Simulation summary

formula; system; functional; remark; lower bound on the mean static permittivity; lower bound on the static permittivity along a; lower bound on the static permittivity along b; c-axis static dielectric constant
Ruddlesden-Popper Sr5Ti4O13 with 1 Ba for Sr in 2 formula units; stress-free, space group Amm2, the ideal Ruddlesden-Popper cell's axes a ≤ b, single domain at 0 K and fixed strain; r2SCAN+rVV10 with PBEsol's Born charges and ε∞; "this method missed its lab check; a very soft mode makes the permittivity uncertain along one axis; functionals disagree over twofold along one direction; functionals disagree on whether it's polar; its symmetry isn't settled"; 970; 1400; 1400; 50.5